Simulation summary

r2SCAN+SOC predicts that a neutral Ba vacancy defect (next to 3 Ir and 3 Zn) in Ba4IrCuZn2 [P-6m2] (32-atom cell, from the pure elements) (remark: doubtful: it includes the strain energy of another functional's geometry) has a formation energy of 2.23 eV.